Computed values

crystal	symmetry	functional	result
Mg5HgO6	C2/m, #12	DFT-PBE	heat of formation -2.2 eV per atom
RuZrMo4N6	P3m1, #156	MACE-MPA-0 (machine-learned potential)	bulk modulus 313 GPa